r²SCAN on HSE06 geometries run on germanium, germanium vacancy, at the measured lattice, charge -1, spin 1/2, about Cs symmetry, nucleus: Ge with 3 Ge at 2.49 Å, with the most spin (remark: probably depends on the cell's size; sensitive to the k-mesh; rough, as it's sensitive to the k-mesh; the isotropic part lacks core polarization) finished: ⁷³Ge Fermi contact hyperfine interaction = -154 MHz, uniaxial part (A∥ − A_iso)/2 of the Ge-73 hyperfine tensor = -12.3 MHz
PBEsol on HSE06 geometries run on zinc blende Si0.5Ge0.5 (F-43m), complex formed by phosphorus incorporated on the germanium sublattice and the silicon vacancy, an ordered alloy, charge 0, spin 1/2, about Cs symmetry, nucleus: Ge with 3 Si at 2.40 Å, with the most spin (remark: the isotropic part lacks core polarization) finished: ⁷³Ge Fermi contact hyperfine interaction = -128 MHz, uniaxial part (A∥ − A_iso)/2 of the Ge-73 hyperfine tensor = -14.2 MHz
r²SCAN on HSE06 geometries run on alpha-quartz germania, germanium vacancy, charge -1, spin 1/2, about C1 symmetry, nucleus: Ge with 4 O at 1.74 to 1.77 Å, 1.77 Å from the atom with the most spin (remark: this charge is never the stable one; the isotropic part lacks core polarization) finished: ⁷³Ge Fermi contact hyperfine interaction = 26.7 MHz, uniaxial part (A∥ − A_iso)/2 of the Ge-73 hyperfine tensor = -0.53 MHz
hybrid DFT (HSE06) run on α-quartz silica (P3_221), complex formed by germanium incorporated on the silicon sublattice and a fluorine interstitial defect, charge 0, spin 1/2, about C1 symmetry, nucleus: Ge with 4 O at 1.72 to 1.97 Å and 1 F at 1.82 Å, part of the defect, 1.97 Å from the atom with the most spin (remark: HSE06, which gave the structure, may spread the hole too far; the isotropic part lacks core polarization) finished: ⁷³Ge Fermi contact hyperfine interaction = 11.6 MHz, uniaxial part (A∥ − A_iso)/2 of the Ge-73 hyperfine tensor = 0.53 MHz
DD-PBE0 on HSE06 geometries run on β-silicon nitride (P6_3/m), complex formed by germanium incorporated on the silicon sublattice and the nitrogen vacancy, charge 0, spin 1/2, on the N site with 3 Si at a mean 1.73 Å, about Cs symmetry, nucleus: Ge with 3 N at 1.90 to 1.95 Å, part of the defect, 2.71 Å from the atom with the most spin (remark: the isotropic part lacks core polarization) finished: ⁷³Ge Fermi contact hyperfine interaction = 82.6 MHz, uniaxial part (A∥ − A_iso)/2 of the Ge-73 hyperfine tensor = -5.56 MHz